Relaxed structures from a DFT study of Ga on Al's site at the intrinsic stacking fault on (111) in AlN (F-43m)

They can include metastable forms, forms that only their symmetry keeps from distorting, and reference structures, such as a clean host or a free molecule. Many lattices were held, and may come from another functional. Learned potentials proposed many of the starting structures, and made any amorphous part.

A periodic cell with the fault and a point defect at one site (131 Al, 1 Ga and 132 N atoms), relaxed in r2SCAN:
264
Lattice="9.2651 -5.3492 0 0 10.6984 0 0 0 27.6933" pbc="T T T"
Al 4.633 -2.675 0.016
Al 7.721 -2.675 0.016
Al 0.001 0 0.015
Al 3.089 0 0.016
Al 6.177 0 0.015
Al 1.545 2.674 0.015
Al 4.633 2.674 0.015
Al 7.721 2.674 0.016
Al 0 5.349 0.016
Al 3.089 5.349 0.015
Al 6.177 5.349 0.016
Al 1.544 8.023 0.016
N 4.632 -2.675 1.91
N 7.721 -2.675 1.91
N 0 0 1.909
N 3.088 0 1.909
N 6.176 0 1.909
N 1.544 2.674 1.909
N 4.632 2.674 1.909
N 7.721 2.674 1.91
N 0 5.349 1.91
N 3.088 5.348 1.909
N 6.177 5.349 1.91
N 1.544 8.023 1.91
Al 6.177 -3.567 2.538
Al 1.544 -0.892 2.537
Al 4.632 -0.892 2.536
Al 7.72 -0.892 2.536
Al 0 1.783 2.536
Al 3.088 1.783 2.536
Al 6.177 1.783 2.536
Al 1.544 4.457 2.536
Al 4.632 4.457 2.536
Al 7.722 4.458 2.536
Al 0 7.132 2.538
Al 3.088 7.131 2.536
N 6.176 -3.567 4.432
N 1.544 -0.892 4.43
N 4.631 -0.892 4.43
N 7.718 -0.891 4.43
N 0 1.783 4.43
N 3.088 1.782 4.43
N 6.176 1.783 4.43
N 1.543 4.457 4.43
N 4.632 4.457 4.43
N 7.722 4.458 4.43
N -0.001 7.132 4.432
N 3.088 7.129 4.43
Al 7.721 -4.458 5.059
Al 6.175 -1.783 5.058
Al 9.262 -1.782 5.055
Al 1.544 0.891 5.057
Al 4.632 0.891 5.057
Al 7.72 0.892 5.059
Al 3.088 3.565 5.057
Al 6.178 3.567 5.055
Al 1.544 6.239 5.059
Al 4.632 6.239 5.059
Al 0 8.915 5.059
Al 3.088 8.912 5.055
N 9.259 -1.781 6.947
N 6.181 3.569 6.947
N 3.088 8.909 6.947
N 7.722 -4.457 6.953
N 6.174 -1.783 6.952
N 1.544 0.892 6.951
N 4.631 0.891 6.951
N 7.718 0.892 6.953
N 3.088 3.564 6.951
N 1.543 6.238 6.953
N 4.632 6.238 6.953
N 0.001 8.916 6.953
Al 7.718 -2.674 7.579
Al 0.001 0 7.58
Al 3.088 -0.007 7.569
Al 6.174 0 7.58
Al 9.262 0 7.579
Al 1.538 2.677 7.569
Al 4.637 2.677 7.569
Al 7.722 2.676 7.579
Al 3.088 5.347 7.58
Al 6.178 5.349 7.579
Al 1.544 8.021 7.579
Al 4.631 8.021 7.579
N 7.714 -2.673 9.474
N 3.088 -0.053 9.456
N 0 0 9.475
N 6.175 0 9.475
N 9.259 0.004 9.474
N 1.498 2.7 9.456
N 4.677 2.7 9.456
N 7.727 2.676 9.474
N 3.088 5.347 9.475
N 6.181 5.353 9.474
N 1.542 8.016 9.474
N 4.633 8.016 9.474
Al 6.176 -3.567 10.102
Al 9.253 -3.567 10.103
Al 4.638 -0.902 10.103
Al 7.719 -0.892 10.102
Ga 3.087 1.783 10.1
Al 6.188 1.782 10.103
Al 1.538 4.467 10.103
Al 4.637 4.467 10.103
Al 7.721 4.458 10.102
Al -0.001 7.132 10.102
Al 3.088 7.131 10.102
Al 1.538 9.796 10.103
N 6.177 -3.567 11.997
N 9.264 -3.568 11.997
N 4.634 -0.892 11.997
N 7.722 -0.892 11.997
N 6.177 1.782 11.997
N 1.545 4.458 11.997
N 4.632 4.458 11.997
N 7.72 4.457 11.997
N 0 7.132 11.997
N 3.088 7.133 11.997
N 1.543 9.806 11.997
N 3.088 1.783 12.052
Al 3.088 -1.782 12.625
Al 6.178 -1.784 12.625
Al 1.538 0.887 12.633
Al 4.639 0.887 12.633
Al 7.722 0.89 12.625
Al 0.001 3.565 12.624
Al 3.088 3.573 12.633
Al 6.175 3.565 12.624
Al 9.264 3.565 12.625
Al 1.544 6.242 12.625
Al 4.632 6.242 12.625
Al 7.72 6.24 12.625
N 7.721 -4.458 14.509
N 3.089 -1.783 14.509
N 6.177 -1.784 14.509
N 1.541 0.89 14.515
N 4.636 0.889 14.515
N 7.722 0.891 14.509
N 0.001 3.566 14.509
N 3.089 3.57 14.515
N 6.177 3.566 14.509
N 1.544 6.241 14.509
N 4.633 6.241 14.509
N 0 8.915 14.509
Al 6.177 -3.566 15.127
Al 9.264 -3.566 15.129
Al 4.633 -0.893 15.129
Al 7.721 -0.892 15.126
Al 3.089 1.783 15.125
Al 6.178 1.783 15.129
Al 1.544 4.459 15.129
Al 4.634 4.459 15.129
Al 7.721 4.457 15.126
Al 0 7.132 15.127
Al 3.089 7.132 15.126
Al 1.544 9.806 15.129
N 6.177 -3.566 17.011
N 1.545 -0.892 17.012
N 4.633 -0.892 17.012
N 7.721 -0.891 17.011
N 0 1.783 17.012
N 3.089 1.783 17.01
N 6.178 1.784 17.012
N 1.544 4.458 17.012
N 4.634 4.458 17.012
N 7.722 4.458 17.011
N 0.001 7.132 17.011
N 3.089 7.132 17.011
Al 7.721 -4.458 17.628
Al 3.089 -1.784 17.628
Al 6.178 -1.783 17.628
Al 1.545 0.892 17.627
Al 4.633 0.891 17.627
Al 7.722 0.891 17.628
Al 0 3.566 17.628
Al 3.089 3.566 17.627
Al 6.178 3.566 17.629
Al 1.545 6.241 17.628
Al 4.633 6.241 17.628
Al 0 8.915 17.628
N 7.722 -4.458 19.522
N 3.089 -1.783 19.522
N 6.178 -1.783 19.522
N 1.545 0.892 19.521
N 4.633 0.892 19.521
N 7.722 0.892 19.522
N 0.001 3.566 19.522
N 3.089 3.566 19.521
N 6.178 3.566 19.522
N 1.545 6.241 19.522
N 4.633 6.241 19.522
N 0.001 8.915 19.522
Al 4.633 -2.674 20.148
Al 7.722 -2.675 20.148
Al 0.001 0 20.148
Al 3.089 0 20.148
Al 6.178 0 20.148
Al 1.545 2.675 20.148
Al 4.633 2.675 20.148
Al 7.722 2.675 20.149
Al 0.001 5.349 20.148
Al 3.089 5.349 20.148
Al 6.177 5.349 20.148
Al 1.545 8.024 20.148
N 4.633 -2.675 22.042
N 7.722 -2.675 22.042
N 0.001 0 22.042
N 3.089 0 22.042
N 6.178 0 22.042
N 1.545 2.675 22.042
N 4.634 2.675 22.042
N 7.722 2.675 22.042
N 0.001 5.349 22.042
N 3.089 5.349 22.042
N 6.178 5.349 22.042
N 1.545 8.024 22.042
Al 6.178 -3.566 22.669
Al 1.545 -0.891 22.669
Al 4.633 -0.892 22.669
Al 7.722 -0.892 22.669
Al 0.001 1.783 22.669
Al 3.089 1.783 22.669
Al 6.178 1.783 22.669
Al 1.545 4.458 22.669
Al 4.633 4.458 22.669
Al 7.722 4.458 22.669
Al 0.001 7.132 22.669
Al 3.089 7.132 22.669
N 6.177 -3.566 24.563
N 1.545 -0.892 24.563
N 4.633 -0.892 24.563
N 7.721 -0.892 24.563
N 0.001 1.783 24.563
N 3.089 1.783 24.563
N 6.177 1.783 24.563
N 1.545 4.457 24.563
N 4.633 4.457 24.563
N 7.722 4.458 24.563
N 0.001 7.132 24.563
N 3.089 7.132 24.563
Al 7.722 -4.458 25.189
Al 3.089 -1.783 25.189
Al 6.177 -1.783 25.189
Al 1.545 0.891 25.189
Al 4.633 0.891 25.189
Al 7.722 0.891 25.189
Al 0.001 3.566 25.189
Al 3.089 3.566 25.189
Al 6.178 3.566 25.19
Al 1.545 6.241 25.189
Al 4.633 6.241 25.189
Al 0.001 8.915 25.189
N 7.721 -4.458 27.083
N 3.089 -1.784 27.083
N 6.177 -1.784 27.083
N 1.545 0.891 27.083
N 4.633 0.891 27.082
N 7.721 0.891 27.083
N 0 3.566 27.083
N 3.089 3.566 27.082
N 6.177 3.566 27.083
N 1.544 6.24 27.083
N 4.633 6.24 27.083
N 0 8.915 27.083

A periodic cell with the fault and a point defect at one site (131 Al, 1 Ga and 132 N atoms), relaxed in r2SCAN:
264
Lattice="9.2651 -5.3492 0 0 10.6984 0 0 0 27.6933" pbc="T T T"
Al 7.718 -2.673 0.015
Al 0.001 0.001 0.016
Al 3.088 -0.006 0.006
Al 6.174 0.001 0.016
Al 9.262 0.001 0.015
Al 1.537 2.678 0.006
Al 4.637 2.678 0.005
Al 7.722 2.676 0.015
Al 3.087 5.348 0.016
Al 6.178 5.35 0.015
Al 1.544 8.022 0.015
Al 4.631 8.022 0.015
N 7.714 -2.672 1.909
N 3.088 -0.052 1.892
N 0 0.001 1.911
N 6.175 0.001 1.911
N 9.259 0.005 1.91
N 1.498 2.701 1.891
N 4.677 2.701 1.891
N 7.726 2.677 1.91
N 3.087 5.348 1.911
N 6.181 5.354 1.91
N 1.542 8.018 1.91
N 4.633 8.018 1.91
Al 6.176 -3.566 2.538
Al 9.253 -3.566 2.539
Al 4.638 -0.901 2.539
Al 7.719 -0.891 2.538
Ga 3.087 1.784 2.537
Al 6.187 1.783 2.539
Al 1.538 4.468 2.539
Al 4.637 4.468 2.539
Al 7.721 4.459 2.538
Al -0.001 7.133 2.538
Al 3.088 7.132 2.538
Al 1.537 9.798 2.539
N 6.177 -3.566 4.433
N 9.264 -3.567 4.433
N 1.543 -0.892 4.433
N 4.634 -0.891 4.433
N 7.722 -0.892 4.433
N 6.177 1.782 4.433
N 1.545 4.459 4.433
N 4.632 4.459 4.433
N 7.72 4.457 4.433
N 0 7.132 4.433
N 3.088 7.134 4.433
N 3.088 1.783 4.489
Al 3.088 -1.781 5.06
Al 6.178 -1.783 5.061
Al 1.537 0.888 5.069
Al 4.639 0.888 5.069
Al 7.722 0.891 5.061
Al 0.001 3.566 5.06
Al 3.088 3.574 5.069
Al 6.175 3.566 5.06
Al 9.263 3.566 5.061
Al 1.544 6.242 5.061
Al 4.632 6.243 5.061
Al 7.719 6.24 5.061
N 7.721 -4.458 6.955
N 3.089 -1.782 6.954
N 6.178 -1.783 6.955
N 1.542 0.89 6.962
N 4.636 0.89 6.962
N 7.722 0.891 6.955
N 0.002 3.565 6.954
N 3.089 3.57 6.962
N 6.177 3.566 6.954
N 1.545 6.242 6.955
N 4.633 6.242 6.955
N 0 8.915 6.955
Al 4.633 -2.674 7.582
Al 7.722 -2.675 7.582
Al 3.089 0 7.584
Al 6.18 -0.001 7.585
Al 1.545 2.674 7.584
Al 4.633 2.674 7.584
Al 7.721 2.674 7.582
Al 0.002 5.349 7.582
Al 6.176 5.349 7.582
Al 9.264 5.348 7.585
Al 3.089 5.352 7.585
Al 1.545 8.025 7.582
N 4.634 -2.675 9.476
N 7.723 -2.675 9.476
N 3.09 -0.001 9.478
N 6.179 -0.001 9.479
N 1.545 2.674 9.478
N 4.634 2.674 9.478
N 7.722 2.674 9.476
N 0.002 5.349 9.476
N 6.178 5.349 9.476
N 3.09 5.35 9.479
N 1.545 8.024 9.476
N 0 10.697 9.478
Al 6.178 -3.567 10.103
Al 1.545 -0.892 10.105
Al 4.634 -0.892 10.105
Al 7.723 -0.893 10.105
Al 0.001 1.782 10.105
Al 3.09 1.783 10.105
Al 6.178 1.782 10.105
Al 1.546 4.457 10.105
Al 4.634 4.457 10.105
Al 7.721 4.457 10.105
Al 0.001 7.132 10.103
Al 3.09 7.133 10.105
N 6.178 -3.567 11.997
N 1.545 -0.892 11.998
N 4.634 -0.892 11.998
N 7.723 -0.892 11.998
N 0.001 1.782 11.998
N 3.09 1.782 11.999
N 6.178 1.782 11.998
N 1.546 4.457 11.998
N 4.634 4.457 11.998
N 7.722 4.457 11.998
N 0.001 7.132 11.997
N 3.09 7.132 11.998
Al 7.722 -4.458 12.625
Al 3.09 -1.784 12.625
Al 6.178 -1.784 12.625
Al 1.546 0.891 12.625
Al 4.634 0.891 12.625
Al 7.722 0.891 12.625
Al 0.002 3.565 12.625
Al 3.09 3.566 12.625
Al 6.178 3.565 12.625
Al 1.546 6.24 12.625
Al 4.634 6.24 12.625
Al 0.001 8.914 12.625
N 7.722 -4.458 14.509
N 3.09 -1.784 14.509
N 6.178 -1.784 14.509
N 1.545 0.891 14.509
N 4.634 0.891 14.509
N 7.722 0.891 14.509
N 0.001 3.565 14.509
N 3.09 3.565 14.509
N 6.178 3.565 14.509
N 1.545 6.24 14.509
N 4.634 6.24 14.509
N 0.001 8.914 14.509
Al 6.178 -3.567 15.126
Al 1.545 -0.892 15.126
Al 4.634 -0.892 15.126
Al 7.722 -0.892 15.126
Al 0.001 1.782 15.126
Al 3.089 1.782 15.126
Al 6.178 1.782 15.126
Al 1.545 4.457 15.126
Al 4.634 4.457 15.126
Al 7.722 4.457 15.126
Al 0.001 7.131 15.126
Al 3.089 7.131 15.126
N 6.177 -3.567 17.009
N 1.545 -0.892 17.01
N 4.633 -0.892 17.009
N 7.722 -0.892 17.009
N 0.001 1.782 17.01
N 3.089 1.782 17.009
N 6.178 1.782 17.009
N 1.545 4.457 17.01
N 4.633 4.457 17.01
N 7.722 4.457 17.01
N 0.001 7.132 17.009
N 3.089 7.132 17.01
Al 7.722 -4.458 17.626
Al 3.089 -1.784 17.626
Al 6.177 -1.784 17.626
Al 1.545 0.891 17.626
Al 4.633 0.891 17.626
Al 7.722 0.891 17.626
Al 0.001 3.565 17.626
Al 3.089 3.565 17.626
Al 6.177 3.565 17.626
Al 1.545 6.24 17.626
Al 4.633 6.24 17.626
Al 0.001 8.915 17.626
N 7.721 -4.458 19.52
N 3.089 -1.784 19.52
N 6.177 -1.784 19.52
N 1.544 0.891 19.519
N 4.633 0.891 19.519
N 7.721 0.891 19.52
N 0 3.566 19.52
N 3.089 3.565 19.519
N 6.177 3.566 19.52
N 1.544 6.24 19.52
N 4.633 6.24 19.52
N 0 8.915 19.52
Al 4.633 -2.675 20.146
Al 7.721 -2.675 20.146
Al 0 0 20.146
Al 3.089 -0.001 20.146
Al 6.177 -0.001 20.146
Al 1.544 2.674 20.146
Al 4.633 2.674 20.146
Al 7.721 2.674 20.146
Al 0 5.349 20.146
Al 3.088 5.348 20.146
Al 6.177 5.349 20.146
Al 1.544 8.023 20.146
N 4.632 -2.675 22.04
N 7.72 -2.675 22.04
N 0 0 22.039
N 3.088 -0.001 22.039
N 6.176 0 22.039
N 1.544 2.674 22.039
N 4.632 2.674 22.039
N 7.721 2.674 22.04
N -0.001 5.349 22.04
N 3.088 5.348 22.039
N 6.176 5.349 22.04
N 1.544 8.023 22.04
Al 6.176 -3.567 22.668
Al 1.544 -0.892 22.667
Al 4.632 -0.892 22.666
Al 7.72 -0.892 22.666
Al 0 1.783 22.666
Al 3.088 1.783 22.666
Al 6.176 1.783 22.666
Al 1.544 4.457 22.666
Al 4.632 4.457 22.666
Al 7.721 4.458 22.666
Al 0 7.132 22.668
Al 3.088 7.131 22.666
N 6.176 -3.566 24.562
N 1.544 -0.892 24.56
N 4.631 -0.892 24.56
N 7.718 -0.891 24.56
N -0.001 1.783 24.56
N 3.087 1.783 24.56
N 6.176 1.783 24.56
N 1.543 4.457 24.56
N 4.632 4.457 24.56
N 7.722 4.459 24.56
N -0.001 7.132 24.562
N 3.087 7.13 24.56
Al 7.721 -4.457 25.188
Al 6.175 -1.783 25.188
Al 9.262 -1.782 25.185
Al 1.543 0.891 25.187
Al 4.632 0.891 25.186
Al 7.719 0.892 25.188
Al 3.087 3.566 25.187
Al 6.178 3.567 25.185
Al 1.543 6.24 25.188
Al 4.632 6.24 25.188
Al 0 8.916 25.188
Al 3.088 8.913 25.185
N 7.722 -4.456 27.082
N 6.173 -1.782 27.082
N 9.259 -1.78 27.076
N 1.544 0.892 27.081
N 4.631 0.892 27.081
N 7.718 0.893 27.082
N 3.087 3.565 27.081
N 6.181 3.569 27.076
N 1.543 6.239 27.082
N 4.632 6.238 27.082
N 0.001 8.916 27.082
N 3.087 8.91 27.076

A periodic cell with the fault and a point defect at one site (131 Al, 1 Ga and 132 N atoms), relaxed in r2SCAN:
264
Lattice="9.2651 -5.3492 0 0 10.6984 0 0 0 27.6933" pbc="T T T"
Al 4.632 -2.674 0.016
Al 7.716 -2.665 0.017
Ga 0.001 0 0.017
Al 3.1 -0.001 0.017
Al 6.178 0 0.017
Al 1.55 2.685 0.017
Al 4.634 2.675 0.016
Al 7.715 2.665 0.017
Al 0.001 5.348 0.016
Al 3.089 5.349 0.017
Al 6.166 5.349 0.017
Al 1.551 8.014 0.017
N 4.634 -2.676 1.911
N 7.722 -2.674 1.912
N 3.09 -0.002 1.912
N 6.177 0 1.912
N 1.544 2.675 1.912
N 4.632 2.674 1.911
N 7.72 2.674 1.912
N 3.089 5.349 1.912
N 6.177 5.348 1.912
N 0.001 5.35 1.911
N 1.546 8.023 1.912
N 0.001 0 1.969
Al 6.179 -3.567 2.539
Al 1.552 -0.896 2.549
Al 4.635 -0.893 2.54
Al 7.722 -0.89 2.54
Al 0.001 1.79 2.549
Al 3.088 1.782 2.539
Al 6.176 1.782 2.54
Al 1.545 4.459 2.54
Al 4.632 4.456 2.54
Al 7.715 4.453 2.549
Al 0.001 7.133 2.539
Al 3.091 7.131 2.54
N 6.178 -3.567 4.433
N 1.548 -0.894 4.442
N 4.634 -0.893 4.434
N 7.722 -0.891 4.434
N 0.001 1.786 4.442
N 3.088 1.782 4.433
N 6.176 1.782 4.434
N 1.545 4.458 4.434
N 4.632 4.456 4.434
N 7.718 4.455 4.442
N 0.001 7.133 4.433
N 3.09 7.132 4.434
Al 7.722 -4.458 5.063
Al 3.091 -1.785 5.064
Al 6.178 -1.784 5.061
Al 1.545 0.891 5.063
Al 4.632 0.89 5.061
Al 7.721 0.892 5.061
Al 0.001 3.568 5.064
Al 3.088 3.565 5.061
Al 6.175 3.564 5.064
Al 1.545 6.241 5.061
Al 4.634 6.24 5.061
Al 0.001 8.915 5.063
N 7.721 -4.458 6.957
N 3.09 -1.784 6.957
N 6.178 -1.784 6.955
N 1.545 0.891 6.957
N 4.633 0.891 6.955
N 7.721 0.892 6.955
N 0.001 3.567 6.957
N 3.088 3.566 6.955
N 6.176 3.565 6.957
N 1.545 6.241 6.955
N 4.634 6.24 6.955
N 0.001 8.915 6.957
Al 4.634 -2.675 7.582
Al 7.722 -2.675 7.582
Al 0.001 0 7.583
Al 3.089 -0.001 7.582
Al 6.177 0 7.581
Al 1.544 2.675 7.583
Al 4.632 2.674 7.582
Al 7.721 2.675 7.582
Al 3.089 5.349 7.581
Al 6.177 5.349 7.582
Al 0.001 5.35 7.582
Al 1.545 8.024 7.582
N 4.634 -2.675 9.476
N 7.721 -2.674 9.477
N 0.001 0 9.477
N 3.089 0 9.477
N 6.177 0 9.476
N 1.545 2.675 9.477
N 4.632 2.674 9.476
N 7.721 2.675 9.477
N 0.001 5.35 9.476
N 3.089 5.349 9.476
N 6.177 5.349 9.477
N 1.545 8.024 9.477
Al 6.178 -3.566 10.104
Al 1.545 -0.891 10.104
Al 4.633 -0.892 10.103
Al 7.721 -0.891 10.103
Al 0 1.783 10.104
Al 3.089 1.783 10.104
Al 6.177 1.783 10.103
Al 1.545 4.458 10.103
Al 4.633 4.458 10.103
Al 7.721 4.458 10.104
Al 0 7.133 10.104
Al 3.089 7.132 10.103
N 6.177 -3.566 11.997
N 1.545 -0.891 11.998
N 4.633 -0.891 11.997
N 7.721 -0.891 11.997
N 0 1.783 11.998
N 3.089 1.783 11.997
N 6.177 1.783 11.997
N 1.545 4.458 11.997
N 4.633 4.458 11.997
N 7.721 4.458 11.998
N 0 7.133 11.997
N 3.089 7.132 11.997
Al 7.721 -4.457 12.624
Al 3.089 -1.783 12.624
Al 6.177 -1.783 12.624
Al 1.545 0.892 12.624
Al 4.633 0.892 12.624
Al 7.721 0.892 12.624
Al 0 3.567 12.624
Al 3.089 3.567 12.624
Al 6.177 3.566 12.624
Al 1.545 6.241 12.624
Al 4.633 6.241 12.624
Al 0 8.916 12.624
N 7.721 -4.457 14.508
N 3.089 -1.783 14.508
N 6.177 -1.783 14.508
N 1.544 0.892 14.508
N 4.633 0.892 14.508
N 7.721 0.892 14.508
N 0 3.567 14.508
N 3.089 3.567 14.508
N 6.177 3.567 14.508
N 1.544 6.241 14.508
N 4.633 6.241 14.508
N 0 8.916 14.508
Al 6.177 -3.566 15.125
Al 1.544 -0.891 15.125
Al 4.633 -0.891 15.125
Al 7.721 -0.891 15.125
Al 0 1.784 15.125
Al 3.089 1.784 15.125
Al 6.177 1.784 15.125
Al 1.544 4.458 15.125
Al 4.633 4.458 15.125
Al 7.721 4.458 15.125
Al 0 7.133 15.125
Al 3.089 7.133 15.125
N 6.177 -3.566 17.009
N 1.544 -0.891 17.008
N 4.633 -0.891 17.009
N 7.721 -0.891 17.009
N 0 1.784 17.008
N 3.089 1.784 17.009
N 6.177 1.784 17.009
N 1.544 4.458 17.009
N 4.633 4.458 17.009
N 7.721 4.458 17.008
N 0 7.133 17.009
N 3.089 7.133 17.009
Al 7.721 -4.457 17.625
Al 3.088 -1.782 17.625
Al 6.177 -1.782 17.626
Al 1.544 0.892 17.625
Al 4.633 0.892 17.626
Al 7.721 0.892 17.626
Al 0 3.567 17.625
Al 3.089 3.567 17.626
Al 6.177 3.567 17.625
Al 1.544 6.241 17.626
Al 4.633 6.241 17.626
Al 0 8.916 17.625
N 7.721 -4.457 19.518
N 3.088 -1.782 19.518
N 6.177 -1.782 19.519
N 1.545 0.892 19.518
N 4.633 0.892 19.519
N 7.721 0.892 19.519
N 0 3.566 19.518
N 3.089 3.567 19.519
N 6.177 3.567 19.518
N 1.545 6.241 19.519
N 4.633 6.241 19.519
N 0 8.916 19.518
Al 4.632 -2.674 20.145
Al 7.721 -2.674 20.145
Al 0 0 20.145
Al 3.089 0 20.145
Al 6.177 0 20.146
Al 1.545 2.675 20.145
Al 4.634 2.675 20.145
Al 7.721 2.675 20.145
Al 0 5.349 20.145
Al 3.089 5.35 20.146
Al 6.177 5.35 20.145
Al 1.544 8.024 20.145
N 4.631 -2.673 22.038
N 7.721 -2.675 22.039
N 0.001 0 22.038
N 3.089 0.001 22.039
N 6.177 0 22.04
N 1.545 2.675 22.039
N 4.635 2.676 22.038
N 7.722 2.675 22.039
N 0 5.347 22.038
N 3.089 5.35 22.04
N 6.177 5.35 22.039
N 1.544 8.024 22.039
Al 6.175 -3.565 22.664
Al 1.545 -0.891 22.665
Al 4.632 -0.891 22.667
Al 7.721 -0.892 22.667
Al 0.001 1.783 22.665
Al 3.091 1.785 22.663
Al 6.178 1.784 22.667
Al 1.545 4.457 22.667
Al 4.634 4.459 22.667
Al 7.721 4.458 22.665
Al 0.001 7.13 22.663
Al 3.088 7.133 22.667
N 6.172 -3.563 24.555
N 1.544 -0.891 24.56
N 4.631 -0.89 24.561
N 7.721 -0.894 24.561
N 0.001 1.782 24.56
N 3.094 1.786 24.555
N 6.179 1.784 24.561
N 1.545 4.455 24.561
N 4.635 4.459 24.561
N 7.723 4.458 24.56
N 0.001 7.126 24.555
N 3.087 7.133 24.561
Al 7.716 -4.454 25.178
Al 3.087 -1.782 25.189
Al 6.175 -1.782 25.188
Al 1.55 0.895 25.178
Al 4.635 0.893 25.188
Al 7.722 0.889 25.188
Al 0.001 3.564 25.189
Al 3.091 3.567 25.188
Al 6.179 3.567 25.189
Al 1.544 6.238 25.188
Al 4.632 6.242 25.188
Al 0.001 8.909 25.178
N 7.677 -4.432 27.064
N 3.088 -1.783 27.084
N 6.172 -1.779 27.082
N 1.59 0.918 27.064
N 4.64 0.894 27.082
N 7.72 0.885 27.082
N 0.001 3.565 27.084
N 3.094 3.57 27.082
N 6.178 3.567 27.084
N 1.546 6.234 27.082
N 4.627 6.243 27.082
N 0.001 8.863 27.064
